DFT results

- AgTlS (Pnma): HSE calculated minimum direct energy gap 1.031 eV
- La2Cu2O5 (Pbam, #55): HSE density of electronic states g(E) within roughly 0.4 eV on either side of the Fermi level 0.194 states/eV per atom
- ordered Ga2Si0.5Ge0.5Se (I-4, #82): r²SCAN Debye temperature derived from elastic moduli 320.1 K, hole eff. mass (directional harmonic avg.) 0.170 m0
- InNiGe (F-43m, #216), (110) slab, 10.4 Å slab: HSE density of electronic states g(E) within roughly 0.2 eV on either side of the Fermi level 0.335 states/eV per atom
- Ti5Te (Cmmm, #65), (100) slab, 6.0 Å slab: HSE03 calculated band-gap energy 0.00 eV
- NaCNS (Pnma, #62), (010) slab, 10.0 Å slab: r²SCAN ionization potential 5.96 eV
- Fe2Co2Ni (I4mm, #107): CHGNet 0.3.0 (machine-learned potential) (remark: doubtful: it relaxed to a cell whose proportions differ from the given one's by over 8%) volume per atom 11.0 A^3/atom
- 6R-TaSe2 (R3m), Rh substituting for Ta (site 1 of 2), 1 in 8: r2SCAN+D3(BJ) (remark: doubtful: the cells may differ in a second way, such as a distortion that only some of them made, so their differences needn't come from the stated change) density of electronic states g(E) within roughly 0.4 eV on either side of the Fermi level 0.435 states/eV per atom
- LuTeH (P-6m2, #187): r²SCAN formation energy from the elements -1.20 eV atom⁻¹
- inverse Heusler Mn2CoAl, hafnium on the aluminum site, substitution level 1/8: r²SCAN net spin magnetisation per cell 65 μ_B, maximum local spin moment 3.700 μ_B
- SrNi2Ge (R-3m, #166): HSE density of electronic states g(E) within roughly 0.2 eV on either side of the Fermi level 0.453 states/eV per atom, mean Fermi velocity ⟨v_F⟩ 6.626 10⁵ m/s
- Ba6ZnIn3Ge4 (C2, #5): PET-MAD-S 1.6 (machine-learned potential) formation energy from the elements -0.66 eV atom⁻¹